Computed values

A (01-12)-oriented surface of geikielite (magnesium titanium trioxide) (O-terminated, with O and MgTi beneath, from the bulk band edges) was studied in DFT-r2SCAN, where its CBM depth below vacuum equals 2.84 eV.